{"compound": "Ti-site co-substituted α-PbO2-type TiO2 (1 Zn + 2 Sb, 16-f.u. cell)", "system": "most stable configuration found, fully relaxed cell, C2 symmetry", "method": "r2SCAN+rVV10", "remark": "not checked against measurements; the α-PbO2-type cell's phonons weren't tested", "smallest of the lattice parameters a, b and c [Å]": 4.557, "second-longest unit-cell edge [Å]": 4.925, "largest lattice constant [Å]": 5.531, "V/Z [Å^3]": 31.03, "maximum ionic displacement relative to the ideal sites [Å]": 0.15}
{"compound": "CC(CF3)O on Rh(100)", "method": "optB88-vdW//rev-vdW-DF2", "remark": "the same calculation in rev-vdW-DF2 missed its lab check", "reaction energy of formation from gaseous CH4, H2O, HF and H2 [eV]": 4.89}
{"compound": "wurtzite AlN", "space_group": "P63mc", "system": "B on Al's site next to Y on Al's site, charge -1, spin 1/2, about Cs symmetry, nucleus: N with 1 B at 1.52 Å, 2 Al at 1.86 Å and 1 Y at 2.17 Å, 1.52 Å from the atom with the most spin", "method": "hybrid DFT (HSE06)", "¹⁴N isotropic hyperfine coupling constant [MHz]": 2.92, "dipolar hyperfine coupling T of ¹⁴N (A∥ = A_iso + 2T) [MHz]": 2.41, "Voronoi spin population of the atom [electrons]": 0.048, "s-projected spin magnetization within the atom's PAW sphere [electrons]": 0.001, "site-projected net spin of p character (PAW sphere) [electrons]": 0.019}
{"compound": "amorphous indium tin zinc oxide (In:Sn:Zn = 4:1:1 in atomic ratio) with interstitial hydrogen", "system": "150-atom supercell, sample 1, EF at the CBM, referenced to ½H2", "method": "DD-PBE0", "remark": "a learned potential made the glass; not checked against measurements; includes a lasting rearrangement of the glass", "formation energy of a hydroxyl with two nearby trapped electrons at the most stable site in charge state -1 [eV]": -0.04}
{"compound": "CoAl (cobalt monoaluminide)", "space_group": "Pm-3m, no. 221", "system": "randomly located aluminum vacancy defects (V_Al), starting from ferromagnetic order, with defects on 24% of aluminum positions, or 11.8 out of 100 sites in the crystal", "method": "r2SCAN on PBEsol geometries", "remark": "some moments ended antiparallel, which may not be the lowest order; not fully relaxed; this functional tends to overestimate metals' moments", "site-averaged absolute magnetic moment [μ_B]": 0.37, "max. abs. site magnetic moment [μ_B]": 2.03}
{"compound": "amorphous GaZnO_x (Ga/Zn = 2/1)", "system": "Ga atom (bonded to 4 O; 3.98 Å from the defect) at an O vacancy holding one H (charge +1; as H on metal; the missing O was bonded to 2 Ga and 2 Zn; nearest metals Ga at 2.2 Å, Zn at 2.4 Å, Ga at 2.4 Å, Zn at 2.6 Å and Ga at 3.5 Å)", "method": "DFT (r2SCAN)", "remark": "such values missed their lab check; a learned potential made the glass; the sign means little, as η is near 1", "⁷¹Ga NMR quadrupolar coupling parameter C_Q [MHz]": 18.0, "EFG asymmetry parameter η": 0.93}
{"compound": "3R-moly disulfide", "space_group": "R3m, no. 160", "system": "Er dopant on a Mo site", "method": "hybrid DFT (HSE06)", "remark": "a charge may not be stable; not checked against measurements", "q_min (lowest stable charge state) [e]": -3}
{"compound": "amorphous In-Zn oxide (In:Zn = 2:1)", "system": "O atom (bonded to 3 In and 1 Zn; 3.15 Å from the defect) at an O vacancy holding one H (charge -1; as H on metal; the missing O was bonded to 2 In and 2 Zn; nearest metals Zn at 1.8 Å, In at 1.8 Å, Zn at 2.3 Å, In at 2.3 Å and Zn at 3.3 Å)", "method": "DFT (r2SCAN)", "remark": "such values missed their lab check; a learned potential made the glass; the structure isn't a minimum in HSE06; it may ionize in a larger cell; metals trap two of the electrons, and in HSE06 such forms are almost never as stable as charge +1", "¹⁷O NMR quadrupolar coupling parameter C_Q [MHz]": 0.71, "EFG asymmetry parameter η": 0.66}
{"compound": "wurtzite ZnO", "space_group": "P63mc", "system": "Pd on Zn's site, charge +2, spin 1, about C3v symmetry, nucleus: Pd with 5 O at 1.99 to 2.01 Å, part of the defect and with the most spin", "method": "PBEsol on HSE06 geometries", "Voronoi spin population of the atom [electrons]": 0.811}
{"compound": "SiCl4 adsorbed on Si-terminated IrSi(011) (axes b < a < c) precovered with 7.6 Si per nm²", "system": "lateral cell area: 1.57 nm²", "method": "optB88-vdW//rev-vdW-DF2", "remark": "the same calculation in rev-vdW-DF2 missed its lab check on clean surfaces", "ΔE_ads (negative for stable adsorption) [eV]": -0.53, "coverage-induced change in adsorption energy from the clean surface (positive if weaker) [eV]": 0.02}
{"compound": "zinc-blende GaP", "space_group": "F-43m", "system": "Hf on Ga's site, charge -1, spin 1, about C3v symmetry, nucleus: Ga with 4 P at 2.35 to 2.36 Å, 7.73 Å from the atom with the most spin, mean of 6 alike", "method": "hybrid DFT (HSE06)", "Voronoi spin population of the atom [electrons]": 0.005, "s-projected spin magnetization within the atom's PAW sphere [electrons]": 0.001, "site-projected net spin of p character (PAW sphere) [electrons]": 0.001, "atomic d spin population ρd (PAW sphere) [electrons]": 0.001}
{"compound": "amorphous In-Ga-Zn oxide (In:Ga:Zn = 1:1:2)", "system": "H atom (neighbours Zn at 1.60 Å (which has 3 O), Zn at 1.91 Å (5 O); nearest O at 2.60 and 2.63 Å) at interstitial H (charge -1; as H on metal; nearest metals Zn at 1.6 Å, Zn at 1.9 Å, Ga at 2.5 Å, Zn at 2.6 Å and Ga at 3.0 Å)", "method": "HSE06 on r2SCAN geometries", "remark": "such values missed their lab check, which had only other elements; a learned potential made the glass; usually not the lowest form at this charge", "NQCC C_Q for ²H [MHz]": 0.059, "EFG asymmetry parameter η": 0.40}
{"compound": "alpha-aluminum(III) oxide", "space_group": "R-3c, no. 167", "system": "S dopant on an O site, charge +1, spin 1/2, about C2 symmetry, nucleus: Al with 5 O at 1.77 to 2.06 Å and 1 S at 2.13 Å, 2.13 Å from the atom with the most spin, mean of 2 alike", "method": "hybrid DFT (HSE06)", "remark": "this charge is never the stable one", "²⁷Al CQ [MHz]": -10.0, "EFG asymmetry parameter η": 0.55, "Voronoi spin population of the atom [electrons]": -0.003, "s-projected spin magnetization within the atom's PAW sphere [electrons]": -0.002, "site-projected net spin of p character (PAW sphere) [electrons]": -0.003, "atomic d spin population ρd (PAW sphere) [electrons]": -0.001}
{"compound": "aq. reaction producing H2S + ZnF(OH)(H2O)2 from HF + Zn(OH)(SH)(H2O)2", "system": "in pure water, 1 M undissociated molecules, continuum solvation only", "method": "DLPNO-CCSD(T)/CBS//B3LYP-D4 plus ωB97M-V/SMD solvation", "remark": "checked against only a few measurements; the continuum hydrates HF too weakly", "change in Gibbs energy on reaction at 25 °C [kJ mol⁻¹]": -2.3}
{"compound": "amorphous Si36O75H6 cell representing SiO2 with one OH per six silicon atoms", "system": "reaction Si-O + H2S → Si-SH + H-O of one molecule with one Si-O bond, activated complex for one scissile bond (1.61 Å, chosen for a low TS), attacked Si center bound to 4 O, leaving-group O to 2 Si at 140° to the scissile bond", "method": "r2SCAN+rVV10", "remark": "the glass is a bond-switching model; the highest of 2 saddles", "distance between the attacked Si and the leaving O [Å]": 2.21, "r(Si_attacked–S_molecule) [Å]": 2.21, "d(S_molecule–H_transferred) [Å]": 2.35, "distance of the transferred hydrogen atom from the leaving oxygen atom [Å]": 0.98}
{"compound": "amorphous GaZnO_x (Ga/Zn = 5/1)", "system": "Ga atom (bonded to 4 O at 1.79 to 1.88 Å) (the higher in coupling of 2 such), no defects, quench #8", "method": "DFT (r2SCAN)", "remark": "such values missed their lab check; a learned potential made the glass", "⁷¹Ga NMR quadrupolar coupling parameter C_Q [MHz]": -18.4, "EFG asymmetry parameter η": 0.89}
{"compound": "V_O close to an interface of Si(001)/SiO2/Al-doped HfO2", "system": "0.8 Å into the amorphous SiO2 from interface 2, the first interface of SiO2 with HfO2, total charge 0, reaction: Si-Si + H2 → Si-H + H-Si", "method": "HISS", "remark": "one path at one site in one model; an end point may not be fully relaxed; may include a change elsewhere in the stack; the path dips below its end; not checked against measurements", "ΔE = E_final − E_initial [eV]": -0.30}
{"compound": "bare (111) face of Cu2O", "system": "surface Cu atom (bonded to O; 2.8 Å below the adsorbate-free surface's top heavy atom) beside reacted Si2Cl6 (split into Cl4Si2 (on Cu and O) and 2 × Cl (on Cu)), coverage 0.81 × 10¹⁴ cm⁻²", "method": "HSE06 ΔSCF on r2SCAN+rVV10 geometries", "remark": "its lab check passed, but had no case like this; another termination may be more stable; the surface is metastable, as it has a lower form; other products may be lower; less sure, as electrons probably drifted into a level that the hole pulls down; less sure for a transition metal in a compound", "ΔBE(Cu 2p3/2) vs. the substrate peak [eV]": 0.12}
{"compound": "silyl-transfer reaction HfCl4 + Si2Cl6 → Hf(SiCl3)Cl3 + SiCl4 in the gas phase", "method": "ωB97X-D3(BJ)", "singlet TS entropy relative to isolated reactants (T = 298 K, p = 1 bar) [J/(mol K)]": -187.3, "zero-point vibrational energy contribution to the enthalpy of activation from separated reactants along the singlet path [kJ mol⁻¹]": 2.8}
{"compound": "cubic yttrium sesquioxide", "space_group": "Ia-3, no. 206", "system": "O-Zr pair (O_i–Zr_Y), charge 0, spin 1/2, on the Y site with 6 O at a mean 2.28 Å, about C1 symmetry, nucleus: Zr with 7 O at 2.12 to 2.25 Å, part of the defect, 2.12 Å from the atom with the most spin", "method": "DD-PBE0 on HSE06 geometries", "remark": "this charge is never the stable one; the isotropic part is numerically unsure by about 3 MHz; the isotropic part lacks core polarization", "isotropic component of the ⁹¹Zr hyperfine tensor [MHz]": 15.0}
{"compound": "amorphous HfO2 and amorphous SiO2 between TiN(001) electrodes with 1.7 more O per nm²", "system": "interstitial H (3.2 Å into the electrode from the electrode's outer plane against the amorphous HfO2; nearest its centre are H at 0.0 Å, Ti at 1.8 Å and Ti at 1.8 Å) in a stack", "method": "PBEsol on r2SCAN geometries", "remark": "atoms' shifts narrowly missed their lab check; one small model of the interface; the stack has a lower, rebuilt form", "mean defect-induced chemical shift of the titanium 2p binding energy (initial state, 3 atoms at 1.8 Å from the defect centre) [eV]": -0.04, "initial-state shift in the 2p binding energy of one titanium atom caused by the defect centered 1.9 Å away [eV]": 0.02, "initial-state ΔBE(N 1s) due to the defect (avg. of 3 atoms, lower ΔBE of 2 site types 2.0 Å from defect center) [eV]": -0.03, "defect-induced initial-state N 1s binding-energy shift for one atom 2.0 Å from the defect center (higher-valued of 2 site types at that distance) [eV]": 0.02, "initial-state shift in the 1s binding energy of one nitrogen atom caused by the defect centered 3.4 Å away [eV]": -0.03, "mean defect-induced chemical shift of the nitrogen 1s binding energy (initial state, 5 atoms at 3.5 Å from the defect centre) [eV]": -0.03}
{"compound": "V_O defect in amorphous In-Sb oxide, In/Sb = 5/1", "system": "EF at the CBM, referenced to ½O2", "method": "DD-PBE0", "remark": "a learned potential made the glass; not checked against measurements; some of its traps are shallow in r2SCAN, and may ionise in a larger cell; at some sites another trap is over 1 eV lower", "std. dev. of formation energy over sites, q = 0 [eV]": 0.47}
{"compound": "amorphous GaZnO_x (Ga/Zn = 1/5)", "system": "O atom (bonded to 1 Ga and 2 Zn; 2.92 Å from the defect) at an O vacancy holding two H (charge 0; as two H on metals; the missing O was bonded to 4 Zn; nearest metals Zn at 1.6 Å, Zn at 2.1 Å, Zn at 2.1 Å, Zn at 2.7 Å and Zn at 3.5 Å)", "method": "HSE06 on r2SCAN geometries", "remark": "such values missed their lab check; a learned potential made the glass; includes a lasting rearrangement of the glass", "¹⁷O NMR quadrupolar coupling parameter C_Q [MHz]": 5.80}
{"compound": "wurtzite BeO", "space_group": "P63mc", "system": "interstitial As, charge +3", "method": "DFT (PBEsol)", "d(As–Be) to the closest Be atom [Å]": 2.11, "As–Be stretching force constant for the nearest Be atom [eV/Å²]": 10.1}